Calculated properties

Sr₂Si₃O₈ [P2₁/c]; r²SCAN0, of the electrons alone, at long wavelengths; optical birefringence 0.024; refractive index n 1.576
BaW2O6 [C2/m]; HSE06, of the electrons alone, at long wavelengths; optical birefringence 0.567; refractive index n 2.074
β-iron(II) molybdate; PBEsol+U, on the structure from r²SCAN+U, of the electrons alone, at long wavelengths; optical birefringence 0.107; refractive index n 2.096
Ni₂Mo₃O₈ (nickel molybdenum oxide) [P6₃mc]; HSE06, on the structure from r²SCAN+U, of the electrons alone, at long wavelengths; optical birefringence 0.460; refractive index n 2.434
Y₃GaO₆ (yttrium gallium oxide) [Cmc2₁]; r²SCAN, of the electrons alone, at long wavelengths; optical birefringence 0.039; refractive index n 1.962
TiSb₁₂O₂₀ [I23]; r²SCANh, of the electrons alone, at long wavelengths; optical birefringence 0.000; refractive index n 2.327
Ba₂Mn(OH)₆ [P2₁/c]; HSE06, on the structure from r²SCAN+U, of the electrons alone, at long wavelengths; optical birefringence 0.009; refractive index n 1.715
Rb₃YF₆ (rubidium yttrium fluoride) [P2₁/c]; r²SCAN0, of the electrons alone, at long wavelengths; optical birefringence 0.005; refractive index n 1.386
La₃Sc₅O₁₂ (lanthanum scandium oxide) [Ia3̄d]; HSE06+D3, of the electrons alone, at long wavelengths; optical birefringence 0.000; refractive index n 1.965
RbIn3S5 [P2/m]; HSE06, of the electrons alone, at long wavelengths; optical birefringence 0.125; refractive index n 2.313
double perovskite Ba₂InSbO₆; r²SCANh, of the electrons alone, at long wavelengths; optical birefringence 0.000; refractive index n 2.009
CaAl2O4 [P21/c]; r²SCAN, of the electrons alone, at long wavelengths; optical birefringence 0.026; refractive index n 1.678; vs observed: size of the birefringence = 0.02 (single crystal, at 589 nm), refractive index = 1.643 (at 589 nm, single value)
In₂AlP₃ (indium aluminum phosphide) [Imm2]; r²SCANh, of the electrons alone, at long wavelengths; optical birefringence 0.016; refractive index n 2.873
CaGeTe₂ [Pm]; HSE06, of the electrons alone, at long wavelengths; optical birefringence 0.682; refractive index n 3.383
Zn₂MnPd₂O₈ (zinc manganese palladium oxide) [C2/m]; HSE06, on the structure from r²SCAN, of the electrons alone, at long wavelengths; optical birefringence 0.561; refractive index n 2.516
stannite Cu₂ZnSiTe₄ [I4̄2m]; r²SCAN, of the electrons alone, at long wavelengths; optical birefringence 0.141; refractive index n 3.346
skutterudite Ge₃Ir₂Se₃; r²SCAN, of the electrons alone, at long wavelengths; optical birefringence 0.022; refractive index n 3.684
Hg₃GeI₂ [Cmce]; r²SCAN, of the electrons alone, at long wavelengths; optical birefringence 0.255; refractive index n 2.682
post-perovskite CaPtO₃; PBE0, of the electrons alone, at long wavelengths; optical birefringence 0.448; refractive index n 2.344
inverse spinel zinc orthostannate [Imma]; r²SCANh, of the electrons alone, at long wavelengths; optical birefringence 0.067; refractive index n 1.960; vs observed: Zn2SnO4 (Fd-3m): refractive index = 2
Al₃BN₄ [Pmn2₁]; r²SCAN, of the electrons alone, at long wavelengths; optical birefringence 0.033; refractive index n 2.097
Zn₂InPN₄ [Pmn2₁]; r²SCAN, of the electrons alone, at long wavelengths; optical birefringence 0.075; refractive index n 2.327
MgMo₂O₆ (magnesium molybdenum oxide) [P2₁/c]; HSE06, of the electrons alone, at long wavelengths; optical birefringence 0.255; refractive index n 2.429
Sc11Nb3O24 [P1]; HSE06, of the electrons alone, at long wavelengths; optical birefringence 0.053; refractive index n 2.104